[r2SCAN+rVV10] pristine copper (111) substrate, surface Cu atom (bonded to 9 Cu, and to Sn of the adsorbate; 0.2 Å below the adsorbate-free surface's top heavy atom) beside intact adsorbed Sn(OMe)4, adsorbed at a surface density of 1.14 × 10¹⁴ per cm² (remark: partly dissociated, with a bond stretched by over 18%): minimum bond distance r_min(Cu–Cu) = 2.37 angstrom, longest Cu–Cu bond length = 2.67 angstrom, surface–adsorbate Cu–Sn bond length = 2.45 angstrom